Mg3Cd2O4(OH)2 (P-3m1, #164) by r2SCAN+rVV10 => volume 10 Å³/atom
chalcopyrite silver aluminum telluride by r2SCAN+rVV10 => electron density of states mass 0.14 m_e, effective density of conduction states at 300 K 1.4e+18 per cm³, distance to the next conduction band 0.41 eV, hole mass 0.57 m_e, hole density of states mass 0.60 m_e, effective density of valence states at 300 K 1.2e+19 per cm³